Computed values

| Compound | Symmetry | Case | Functional | Remark | Substitution energy E_sub [eV] |
|---|---|---|---|---|---|
| Cd3ZnS3Se | Cm | point defect Cu(Zn), 1 out of 4 | DFT-PBEsol | - | 1.69 |
| YPtSi | Pnma | point defect Zr(Y), 1 out of 8 | optB88-vdW | doubtful: it includes the strain energy of another functional's geometry | 0.57 |
| Cd2GeAs4 | Pnma | point defect Mn(As) (4-fold site), 1 out of 16 | DFT-r2SCAN | doubtful | 2.02 |
| Sc2MnS4 | C2/m | point defect As(S) (4-fold site), 1 out of 16 | DFT (LDA) | doubtful: it includes the strain energy of another functional's geometry | 2.72 |
| Mo5Si3 | C2/c | point defect C(Si) (next to 8 Mo and 2 Si), 1 out of 12 | PET-OMat-S (machine-learned potential) | - | 2.82 |
| Pt7In | Fm-3m | point defect Ge(In), 1 out of 4 | vdW-DF-cx | doubtful: it includes the strain energy of another functional's geometry | 0.21 |
| CaTiF6 | C2/m | point defect Y(Ca), 1 out of 4 | BEEF-vdW | doubtful: it includes the strain energy of another functional's geometry | -0.64 |
| Tl2Te3 | C2/m | point defect Sb(Te) (4-fold site), 1 out of 18 | DFT (LDA) | doubtful: it includes the strain energy of another functional's geometry | -0.20 |